Calculated properties

Q: What does DD-PBE0 on HSE06 geometries give for a nearest-neighbor B_Si–F_i pair in 4H-SiC [P63mc, #186] (4H polytype, charge -1, spin 1/2, on the quasi-cubic site of Si, about C1 symmetry, nucleus: Si with 4 C at 1.80 to 1.91 Å, 1.8 Å from the atom with the most spin) (remark: this charge is never the stable one; the isotropic part lacks core polarization)?
A: The A_iso(²⁹Si) is -10.8 MHz and the ²⁹Si anisotropic HFCC A_aniso (A∥ = A_iso + 2A_aniso) is -2.67 MHz.